Simulation summary

Crystal  System  Functional  Remark  Result
a Si vacancy near the interface of Hf0.5Zr0.5O2/SiO2 on Si(001)  1.7 Å into the Si from interface 1, the upper (001) face of Si against SiO2, at a site bonded to 4 Si  HSE06  one site in one model; this method missed its lab check  isotropic hyperfine coupling constant A_iso of the 29Si nucleus with the most spin density, charge state -1 -443.8 MHz
interstitial O near the interface of SiO2 on Si(001)  0.4 Å into the Si from interface 1, bonded to 2 Si at charge +2, bonded to 2 Si at charge -2  HSE06  one site in one model; the defect moves or rebonds away from this site; its depth differs with its charge; this method missed its lab check  isotropic hyperfine coupling constant A_iso of the 29Si nucleus with the most spin density, charge state +1 -405.2 MHz
near-interfacial germanium vacancy in a SiO2/Si0.5Ge0.5 heterostructure ((001) orientation, Si0.5Ge0.5 strained to match Si)  4.9 Å into Si0.5Ge0.5 from interface 2, local environment 2 Ge + 2 Si  HSE06  one site in one model; this method missed its lab check  isotropic hyperfine coupling constant A_iso of the 29Si nucleus with the most spin density, charge state -1 -415.0 MHz
an O vacancy near the interface of SiO2 on GaN(1-100)  4.5 Å into the amorphous SiO2 from interface 1, at a site bonded to 2 Si  HSE06  one site in one model; this method missed its lab check  isotropic hyperfine coupling constant A_iso of the 29Si nucleus with the most spin density, charge state +1 -244.5 MHz